Simulation summary

crystal	case	theory	remark	E_kin,⊥(OH) at t = 5.62 fs [eV]	E_kin,⊥(OH) at t = 11.84 fs [eV]	E_kin,⊥(OH) at t = 17.74 fs [eV]	E_kin,⊥(OH) at t = 25.74 fs [eV]	E_kin,⊥(OH) at t = 36.02 fs [eV]	E_kin,⊥(OH) at t = 47.8 fs [eV]
amorphous HfO2 loaded with 0.8 nm⁻² HBr, starting from the bare surface	recoil ejection of OH from the surface, kick along the outward normal to the group OH as a whole, which has 2 O-Hf bonds to the surface and whose O lies 1.17 Å below the highest atom, 1.19 nm² cell at 0 K, one trajectory after a recoil of 8.44 eV	r2SCAN molecular dynamics	a learned potential made the glass	7.38	5.54	4.12	2.83	1.81	1.24